Simulation summary

At the PBE level, Ba2PbSnO6 (P4/mmm) (+1% biaxial strain in the (001) plane) (remark: doubtful) shows an electronic DOS in a window of about ±0.2 eV centered on the Fermi energy of 0.061 states/eV per atom.